Calculated properties

1. orthorhombic Ni3RhSi2 (space group Pmc21): r2SCAN magnetic moment 0.00 Bohr magnetons per atom
2. triclinic CrTi7F24 (space group P-1): r2SCAN+U (remark: the magnetic order is undecided) magnetic moment 0.31 Bohr magnetons per atom
3. Sr8Ca15CrSb16 (space group Cm): HSEsol magnetic moment 0.10 Bohr magnetons per atom
4. monoclinic Na4CoO3 (space group Cc): r2SCAN+rVV10 magnetic moment 0.00 Bohr magnetons per atom
5. K2Ba8O8(O2) (space group P1): r2SCAN+rVV10 magnetic moment 0.00 Bohr magnetons per atom
6. orthorhombic Hf4ZnN2 (space group Cmcm): r2SCAN+rVV10 magnetic moment 0.00 Bohr magnetons per atom
7. tetragonal Nb2VO6 (space group P42/mnm): r2SCAN magnetic moment 0.00 Bohr magnetons per atom
8. orthorhombic ordered Ba0.5Sr0.5I2 (space group Imma): r2SCAN+rVV10 magnetic moment 0.00 Bohr magnetons per atom
9. hexagonal Y2CTe (space group P63/mmc): r2SCAN magnetic moment 0.00 Bohr magnetons per atom
10. orthorhombic Ag4Al3 (space group Immm): r2SCAN magnetic moment 0.00 Bohr magnetons per atom
11. RbNb3O8 (space group P21/m): r2SCAN magnetic moment 0.00 Bohr magnetons per atom
12. Tl2SnSeS2 (space group C2/m): r2SCAN magnetic moment 0.00 Bohr magnetons per atom
13. rhombohedral ordered Bi2Te2.5S0.5 (space group R-3m): rev-vdW-DF2 magnetic moment 0.00 Bohr magnetons per atom
14. trigonal SrAlSnH (space group P3m1): r2SCAN+rVV10 magnetic moment 0.00 Bohr magnetons per atom
15. Bi2MnTe4 (space group R-3m): optB88-vdW magnetic moment 0.00 Bohr magnetons per atom
16. monoclinic Ba6La2In4O15 (space group Cc): r2SCAN magnetic moment 0.00 Bohr magnetons per atom